Within r²SCAN, a Zn atom (bonded to 4 O; 3.49 Å from the defect) at an O vacancy holding one H (charge +1; as H on metal; the missing O was bonded to 1 In, 1 Ga and 1 Zn; nearest metals Ga at 1.7 Å, Zn at 1.8 Å, In at 2.3 Å, Zn at 3.4 Å and In at 3.5 Å) in a-InGaZnO (In:Ga:Zn = 5:1:3) (remark: such values missed their lab check; a learned potential made the glass) is found to have a C_Q (e²qQ/h) of ⁶⁷Zn of -22.6 MHz and an EFG asymmetry parameter η of 0.80.

Within r²SCAN, a Zn atom (bonded to 4 O at 1.93 to 1.99 Å) (the lower in coupling of 2 such) in amorphous ternary oxide containing gallium and zinc in a mole ratio of 1 to 2 (melt-quench model no. 6, without defects) (remark: such values missed their lab check; a learned potential made the glass; the sign means little, as η is near 1) is found to have a C_Q (e²qQ/h) of ⁶⁷Zn of -13.0 MHz and an EFG asymmetry parameter η of 0.91.

A Zn atom (bonded to 4 O at 1.89 to 2.04 Å) in amorphous In-Zn oxide (In:Zn = 2:1) (defect-free, quenched sample 5) was studied in HSE06 on r2SCAN geometries (remark: such values missed their lab check; a learned potential made the glass), where its C_Q (e²qQ/h) of ⁶⁷Zn equals 44.0 MHz.

Within r²SCAN, a Zn atom (bonded to 4 O; 3.97 Å from the defect) at interstitial H (charge +1; as a hydroxyl; nearest metals Zn at 2.4 Å, Ga at 2.5 Å, Zn at 2.6 Å, Zn at 2.6 Å and Zn at 2.8 Å) in amorphous ternary oxide containing gallium and zinc in a mole ratio of 1 to 5 (remark: such values missed their lab check; a learned potential made the glass; includes a lasting rearrangement of the glass) is found to have a C_Q (e²qQ/h) of ⁶⁷Zn of 27.5 MHz and an EFG asymmetry parameter η of 0.17.

Within LAK on r2SCAN geometries, a Zn atom (bonded to 4 O; 3.51 Å from the defect) at an O vacancy with one H 2.3 Å away (charge -1; as H on metal; the missing O was bonded to 1 Ga and 3 Zn; the metals nearest to the vacant site are Ga at 1.5 Å, Zn at 1.7 Å, Zn at 1.7 Å, Zn at 2.6 Å and In at 3.4 Å) in amorphous In-Ga-Zn oxide (In:Ga:Zn = 1:3:6) (remark: such values missed their lab check; a learned potential made the glass; metals trap two of the electrons, and in HSE06 such forms are almost never as stable as charge +1) is found to have a C_Q (e²qQ/h) of ⁶⁷Zn of 23.5 MHz.

A Zn atom (bonded to 5 O; 3.31 Å from the defect) at an O vacancy holding one H (charge -1; as H on metal; the missing O was bonded to 2 In and 1 Ga; nearest metals In at 1.9 Å, Ga at 1.9 Å, In at 2.4 Å, Zn at 2.6 Å and Zn at 3.3 Å) in amorphous In-Ga-Zn oxide (In:Ga:Zn = 2:1:3) was studied in r²SCAN (remark: such values missed their lab check; a learned potential made the glass; it may ionize in a larger cell; metals trap two of the electrons, and in HSE06 such forms are almost never as stable as charge +1; the sign means little, as η is near 1), where its C_Q (e²qQ/h) of ⁶⁷Zn equals -23.1 MHz and its EFG asymmetry parameter η equals 0.95.

Within HSE06 on r2SCAN geometries, a Zn atom (bonded to 4 O; 3.65 Å from the defect) (the higher in coupling of 2 such) at interstitial H (charge +1; as a hydroxyl; nearest metals Ga at 2.4 Å, Zn at 2.4 Å, Ga at 3.0 Å, Zn at 3.1 Å and Zn at 3.5 Å) in amorphous ternary oxide containing gallium and zinc in a mole ratio of 1 to 1 (remark: such values missed their lab check; a learned potential made the glass) is found to have a C_Q (e²qQ/h) of ⁶⁷Zn of 16.3 MHz.

A Zn atom (bonded to 4 O; 3.81 Å from the defect) at an O vacancy (charge +2; the missing O was bonded to 4 In; nearest metals In at 2.6 Å, In at 2.7 Å, In at 2.7 Å, In at 2.8 Å and Zn at 3.4 Å) in amorphous In-Zn oxide (In:Zn = 1:1) was studied in LAK on r2SCAN geometries (remark: such values missed their lab check; a learned potential made the glass; includes a lasting rearrangement of the glass), where its C_Q (e²qQ/h) of ⁶⁷Zn equals -23.8 MHz.

A Zn atom (bonded to 4 O; 2.48 Å from the defect) at interstitial H (charge +1; as a hydroxyl; nearest metals Zn at 2.5 Å, Zn at 2.5 Å, In at 2.6 Å, In at 2.7 Å and In at 2.8 Å) in a-InGaZnO (In:Ga:Zn = 1:3:2) was studied in HSE06 on r2SCAN geometries (remark: such values missed their lab check; a learned potential made the glass), where its C_Q (e²qQ/h) of ⁶⁷Zn equals 21.0 MHz.

A Zn atom (bonded to 5 O; 2.78 Å from the defect) at an O vacancy holding one H (charge -1; as H on metal; the missing O was bonded to 1 In and 2 Zn; nearest metals Zn at 1.9 Å, Zn at 2.0 Å, In at 2.4 Å, In at 2.7 Å and Zn at 2.8 Å) in a-InGaZnO (In:Ga:Zn = 5:1:6) was studied in LAK on r2SCAN geometries (remark: such values missed their lab check; a learned potential made the glass; metals trap two of the electrons, and in HSE06 such forms are almost never as stable as charge +1), where its C_Q (e²qQ/h) of ⁶⁷Zn equals -23.3 MHz.

A Zn atom (bonded to 4 O at 1.91 to 2.04 Å) in amorphous ternary oxide containing indium and zinc in a mole ratio of 1 to 2 (melt-quench model no. 6, without defects) was studied in HSE06 on r2SCAN geometries (remark: such values missed their lab check; a learned potential made the glass), where its C_Q (e²qQ/h) of ⁶⁷Zn equals 30.1 MHz.

Within HSE06 on r2SCAN geometries, a Zn atom (bonded to 4 O; 2.54 Å from the defect) at interstitial H (charge -1; as a hydroxyl; nearest metals Zn at 2.4 Å, Zn at 2.5 Å, Zn at 2.7 Å, Zn at 2.8 Å and In at 2.8 Å) in amorphous In-Zn oxide (In:Zn = 1:5) (remark: such values missed their lab check; a learned potential made the glass; it may ionize in a larger cell; metals trap two of the electrons, and in HSE06 such forms are almost never as stable as charge +1; includes a lasting rearrangement of the glass) is found to have a C_Q (e²qQ/h) of ⁶⁷Zn of 33.3 MHz.

A Zn atom (bonded to 3 O; to 4 O without the defect; 1.72 Å from the defect) (the lower in coupling of 2 such) at an O vacancy (charge 0; the missing O was bonded to 1 Ga and 3 Zn; nearest metals Ga at 1.4 Å, Zn at 1.7 Å, Zn at 1.7 Å, Zn at 2.3 Å and Zn at 3.3 Å) in a-InGaZnO (In:Ga:Zn = 1:1:2) was studied in HSE06 on r2SCAN geometries (remark: such values missed their lab check; a learned potential made the glass), where its C_Q (e²qQ/h) of ⁶⁷Zn equals 9.9 MHz.

Within HSE06 on r2SCAN geometries, a Zn atom (bonded to 4 O; 3.82 Å from the defect) at an O vacancy (charge +2; the missing O was bonded to 2 In and 2 Ga; nearest metals Ga at 2.4 Å, In at 2.5 Å, Ga at 2.6 Å, In at 2.9 Å and In at 3.6 Å) in amorphous In-Ga-Zn oxide (In:Ga:Zn = 2:3:1) (remark: such values missed their lab check; a learned potential made the glass) is found to have a C_Q (e²qQ/h) of ⁶⁷Zn of 14.1 MHz.

Within LAK on r2SCAN geometries, a Zn atom (bonded to 4 O; to 5 O without the defect; 3.27 Å from the defect) at an O vacancy with one H 2.6 Å away (charge -1; as H on metal; the missing O was bonded to 2 In and 1 Zn; the metals nearest to the vacant site are In at 1.5 Å, In at 1.9 Å, Zn at 3.3 Å, Zn at 3.4 Å and Zn at 3.5 Å) in underdense amorphous InGaZnO4 of density 5.53 g/cm³ (remark: such values missed their lab check; a learned potential made the glass; the structure isn't a minimum in HSE06; metals trap two of the electrons, and in HSE06 such forms are almost never as stable as charge +1; the sign means little, as η is near 1) is found to have a C_Q (e²qQ/h) of ⁶⁷Zn of -30.4 MHz.

A Zn atom (bonded to 4 O; 3.80 Å from the defect) at an O vacancy with one H 3.5 Å away (charge -1; as H on metal; the missing O was bonded to 1 In and 2 Ga; the metals nearest to the vacant site are In at 1.5 Å, Ga at 1.7 Å, In at 2.6 Å, Ga at 2.9 Å and Ga at 3.2 Å) in a-InGaZnO (In:Ga:Zn = 1:2:1) was studied in r²SCAN (remark: such values missed their lab check; a learned potential made the glass; metals trap two of the electrons, and in HSE06 such forms are almost never as stable as charge +1), where its C_Q (e²qQ/h) of ⁶⁷Zn equals -12.9 MHz and its EFG asymmetry parameter η equals 0.17.